Computed values

A (110)-oriented film of Sc2PtZn (~9 Å thick, outermost Sc replaced by Mg) was studied in DFT-PBEsol, where its average nearest-neighbor distance ⟨dNN⟩ equals 2.717 Å, its thickness excluding van der Waals radii equals 7.151 Å and its nearest-neighbour distance from a substitution site to the rest of the slab equals 2.797 Å. Within DFT-PBEsol, the delta-TaNi3(100) surface (film 4.2 angstroms in thickness) is found to have an E_surf of 2.52 J m-2. the wurtzite mercury sulfide(11-20) surface (film 4.2 angstroms in thickness) was studied in DFT-PBE (remark: doubtful: it includes the strain energy of another functional's geometry), where its E_surf equals 0.11 J m-2. tetragonal NaGaTe2 (space group #140) was studied in DFT-PBEsol, where its Hill shear modulus equals 10.61 GPa, its Young's modulus E in the Hill approximation equals 28.03 GPa, its elastic modulus C11 equals 32.74 GPa, its elastic modulus C12 equals 27.47 GPa, its elastic modulus C13 equals 10.81 GPa and its elastic modulus C33 equals 74.09 GPa. A tin substitutional on indium (Sn_In) in cubic ordered Al0.75In0.25N (space group #215) (1/4 substitution) was studied in DFT-r2SCAN (remark: doubtful), where its total spin magnetic moment of the cell equals 0.312 μB and its maximum site-projected spin moment equals 0.016 μB. Within rev-vdW-DF2, the (11-20) surface of CdHgZn3S5 (space group R3m) (5.9 Å film) is found to have an EA of 4.11 eV. A (100)-oriented film of Pt3Au2Cu (roughly 9 angstroms thick, using the ordered phase's crystallographic axes, outermost gold atoms replaced by indium) was studied in revPBE (remark: doubtful), where its N(E) within ~0.2 eV of EF equals 0.593 states/eV per atom. The (001) surface of GeSiO4 (space group P21) (21.1 Å film) was studied in DFT-PBEsol, where its ionization energy equals 8.08 eV. A 2D slab of monoclinic BiSb3Se2Te4 (space group #8) (number of layers: 3) was studied in RPBE+D3 (remark: doubtful), where its ionization energy equals 4.39 eV. Within SevenNet-0 (machine-learned potential), the tetragonal TaRuNiAl(110) surface (space group #99) (film 6.4 angstroms in thickness) is found to have an E_surf of 1.65 J m-2. The (100) surface of SiWO4 (space group Cmmm) (12.7 Å film) was studied in DFT-r2SCAN (remark: doubtful: the gap is so narrow that the bands may be crossed or inverted), where its calculated energy band gap equals 0.13 eV. Within WC, the tetragonal ScGaAl2P4(110) surface (space group #123) (film 5.2 angstroms in thickness) is found to have a work function φ of 4.74 eV. Sb substituting for Si in 3C-SiC (space group F-43m) (1 in 16) was studied in DFT-HSE06 (remark: doubtful), where its total spin magnetic moment of the cell equals 0.250 μB and its maximum site-projected spin moment equals 0.017 μB. Within DFT-PBE, a (100)-oriented film of ordered Zr0.5Ti0.5Si (roughly 8 angstroms thick, using the ordered phase's crystallographic axes, outermost titanium atoms replaced by hafnium) is found to have an average nearest-neighbor distance ⟨dNN⟩ of 2.526 Å, a thickness excluding van der Waals radii of 5.788 Å and a nearest-neighbour distance from a substitution site to the rest of the slab of 2.606 Å. A carbon substitutional on nitrogen (C_N) in orthorhombic gallium nitride (space group #36) (biaxial ε∥ = -1.5% on (11-20), 12.5% C) was studied in DFT-PBEsol, where its lattice constant a equals 3.244 Å, its lattice constant b equals 5.430 Å, its cell parameter along the c axis equals 5.108 Å, its average distance from the dopant site to its 4 nearest neighbors equals 1.943 Å and its per-atom volume change ΔV/V0 equals 0.894 %. A fluorine substitutional on oxygen (F_O) (site 4 of 4) in monoclinic CuGaW2O8 (space group #3) (1/16 substitution) was studied in DFT-HSE06, where its calculated energy gap between occupied and unoccupied states equals 1.244 eV, its total spin magnetic moment of the cell equals 1 μB and its maximum site-projected spin moment equals 0.376 μB. A (0001) film of NbSi2 (about 13 Å thick) was studied in DFT-PBE, where its N(E) within ~0.2 eV of EF equals 0.692 states/eV per atom. When Co (β (HCP), P63/mmc) is measured, the mean surface energy is 2.1 J/m². Within DFT (LDA), the hcp cobalt(0001) surface (space group #194) (film 6.0 angstroms in thickness) (remark: doubtful: it includes the strain energy of another functional's geometry) is found to have an E_surf of 3.15 J m-2. Within DFT-PBE, the ilmenite lithium niobate(0001) surface (film 4.7 angstroms in thickness) (remark: doubtful: it includes the strain energy of another functional's geometry) is found to have an E_surf of 0.33 J m-2. the hexagonal PtAu(11-20) surface (space group #187) (film 4.2 angstroms in thickness) was studied in DFT-PBE, where its N(E) within ~0.2 eV of EF equals 1.206 states/eV per atom. the trigonal InGaAlP3(11-20) surface (space group #156) (film 6.0 angstroms in thickness) was studied in PET-OMat-S (machine-learned potential), where its E_surf equals 0.72 J m-2. The (100) surface of TiMoGe2Si2 (space group C2) (8.4 Å film) was studied in DFT-PBEsol, where its work function φ equals 4.44 eV. orthorhombic Ti4CN (space group #22) was studied in SCAN (remark: doubtful: it includes the strain energy of another functional's geometry), where its mixing energy relative to Ti2N and Ti2C in the I41/amd structure equals -10.77 meV/atom. the orthorhombic Ti4VCN4(001) surface (space group #71) (film 22.3 angstroms in thickness) was studied in DFT-r2SCAN, where its work function φ equals 3.24 eV. the rhombohedral RuIr(11-20) surface (space group #166) (film 9.4 angstroms in thickness) was studied in PET-OMAD-S (machine-learned potential), where its E_surf equals 3.26 J m-2. Within DFT-PBEsol, Te substituting for As (5-fold site) in In3GaAs2Sb2 (space group Pm) (1 in 8) is found to have a N(E) within ~0.4 eV of EF of 0.391 states/eV per atom. Within DFT-PBE, a sulfur substitutional on nitrogen (S_N) (4-fold site) in orthorhombic AlB2N3 (space group #44) (1/15 substitution) (remark: doubtful) is found to have a substitutional energy of 5.79 eV. Within DFT-r2SCAN, a neutral gallium self-interstitial (Ga_i) in rhombohedral InGa2AlAs4 (space group #160) (pure-element reservoirs, 32-atom supercell) (remark: doubtful: it includes the strain energy of another functional's geometry) is found to have an energy of formation of 2.62 eV. the tetragonal NiCuAl2(110) surface (space group #123) (film 8.3 angstroms in thickness) was studied in DFT-PBE, where its E_surf equals 1.27 J m-2. Within DFT-PBEsol, trigonal ScGaAlN3 (space group #156) is found to have a calculated energy band gap of 1.30 eV. Within DFT-PBEsol, a (110)-oriented film of IrCuAl2 (~8 Å thick, outermost Al replaced by Pt) is found to have an average nearest-neighbor distance ⟨dNN⟩ of 2.476 Å, a thickness excluding van der Waals radii of 6.930 Å and a nearest-neighbour distance from a substitution site to the rest of the slab of 2.517 Å. orthorhombic In2PBr (space group #31) was studied in PBE+D3(BJ), where its lowest zone-centre optic mode frequency (negative when imaginary) equals 21.74 cm⁻¹.